First-principles data

crystal & space group & case & functional & result \\
\hline
ordered Cs$_{0.25}$K$_{0.25}$Rb$_{0.5}$MgP & I4mm, tetragonal & +2% biaxial strain parallel to (100), zero out-of-plane strain & HSE06 & theoretical E$_{gap}$ 2.06 eV \\
Ge$_5$Sb$_3$ & Pm$\bar{3}$m, cubic & - & MACE-MPA-0 (machine-learned potential) & enthalpy of formation 0.18 eV per atom \\
Al$_4$AsN$_3$ & P3m1, trigonal & - & PBEsol & enthalpy of formation -0.98 eV per atom \\
Zr2SbS & R3m & - & PBEsol & enthalpy of formation -1.22 eV per atom \\
NiAs-type TiAs & - & - & PBEsol & resistivity ρ at 300 K 37.7 uOhm cm \\
Fr2KScI6 & Fm-3m & - & HSE06+BSE & E$_b$ (lowest direct exciton) 1.371 eV; lowest bright exciton energy 2.589 eV \\
Rb2Pt3Se4 & Fmmm & - & PET-OMat-S (machine-learned potential) & mean atomic volume 29.3 Å^3/atom \\
TiTaC$_2$ & R3m, rhombohedral & - & LDA & near-Fermi-level density of states (DOS, window half-width ≈ 0.2 eV) 0.451 states/eV per atom; mean carrier speed at the Fermi energy 3.469 10⁵ m/s \\